Calculated properties

Calculations on orthorhombic Sn2Rh3CoSc2 (Fmmm) (+3% uniaxial strain along [100]) with r2SCAN meta-GGA yield an a-axis length of 7.203 Å, a lattice parameter b of 8.421 Å, a cell length c of 8.564 Å, a crystal density of 8.885 g/cc, an average nearest-neighbour interatomic distance of 2.770 Å and a shortest Rh–X distance (X in the first shell) of 2.770 Å.